First-principles data

Crystal  Case  Method  Remark  Result
tetragonal (P42/nmc) Hf0.75Zr0.25O2 with uncompensated vacancies on 3.12% of the O sites  stress-free, one quasi-random Hf24Zr8O62 cell  r2SCAN+rVV10  this method missed its lab check  energy relative to the polar Pca21 phase 57.9 meV per formula unit
isolated neutral Nb–Cs atom pair  lowest-lying state found, unrestricted orbitals  scalar-relativistic r2SCAN  -  net number of unpaired spins (1.4 Å apart) 4; net number of unpaired spins (1.5 Å apart) 4; net number of unpaired spins (1.6 Å apart) 4; net number of unpaired spins (1.8 Å apart) 4; net number of unpaired spins (2 Å apart) 4; net number of unpaired spins (2.2 Å apart) 6
Cu$_2$O(100) slab with 5.6 bridge-bonded OH per nm² (native Cu oxide model)  bis(cyclopentadienyl)ruthenium adsorbed, surface cell area 1.43 nm²  r2SCAN+rVV10  not checked against measurements  molecular adsorption energy (negative if bound) -0.90 eV
free-standing rock-salt (Fm-3m) MgO(100) slab with 8 cation layers  2×2 slab model with a 35 Å² cross section, 4 H$_2$O added to each of its two faces  r2SCAN+rVV10  not checked against measurements  mean bond length in cation layer 1 (counted from the surface, mean of both faces) 2.104 Å; mean bond length in cation layer 2 (counted from the surface, mean of both faces) 2.090 Å; mean bond length in cation layer 3 (counted from the surface, mean of both faces) 2.095 Å; mean bond length in cation layer 4 (counted from the surface, mean of both faces) 2.094 Å
low-density non-crystalline InGaZnO$_4$ (mass density 5.24 g/cm³)  Ga atom (bonded to 5 O; 3.87 Å from the defect) at an O vacancy holding one H (charge -1; as H on metal; the missing O was bonded to 2 In and 2 Zn; nearest metals In at 1.7 Å, Zn at 1.8 Å, In at 2.1 Å, Zn at 2.3 Å and Ga at 3.4 Å)  DFT-r2SCAN  such values missed their lab check; a learned potential made the glass; it may ionize in a larger cell; metals trap two of the electrons, and in HSE06 such forms are almost never as stable as charge +1  quadrupole coupling C_Q of ⁷¹Ga -17.8 MHz; field-gradient asymmetry η 0.83
vapor-phase conversion of RhH(CO)4 and AlCl3 into RhCl(CO)4 and AlHCl2 by exchange of ligands  -  ωB97X-D3(BJ)  -  Rh-Cl distance (new bond in the first product) 2.36 Å; Rh-Cl Mayer bond order (new bond in the first product) 0.90; Hirshfeld charge on the Rh in the first product 0.23 e; Al-H distance (new bond in the second product) 1.56 Å; Al-H Mayer bond order (new bond in the second product) 0.96; Hirshfeld charge on the Al in the second product 0.54 e
TiO$_2$:Mg,H (rutile, 1 Mg_Ti + 2 H_i in 8 f.u.)  most stable ordering identified (Cm), optimized at zero stress, undistorted rutile axes labeled so that a ≤ b  DFT (LDA)  not checked against measurements; undoped rutile TiO2 comes out much too soft; includes local shifts around the defects  mean polar displacement of Ti along a 0.067 Å; mean polar displacement of Ti along b 0.043 Å; mean polar displacement of Ti along c 0.000 Å; ionic polarization from formal charges 10.1 μC/cm²
monolayer of MoS2  one impact of a neutral 25 eV H atom, incident along the normal, aimed at a point 0.1 Å from the highest Mo atom, on a line that passes 1.77 Å from S at the top and 1.80 Å from S at the top, slab at 0 K, depths below the host's highest atom, negative above it  r2SCAN molecular dynamics  one trajectory, not a mean  depth of the projectile (at 0.1 fs) -2.41 Å; depth of the projectile (at 1 fs) -1.78 Å; depth of the projectile (at 2 fs) -1.15 Å; depth of the projectile (at 2.9 fs) -0.52 Å; depth of the projectile (at 3.8 fs) 0.11 Å; depth of the projectile (at 5 fs) 0.76 Å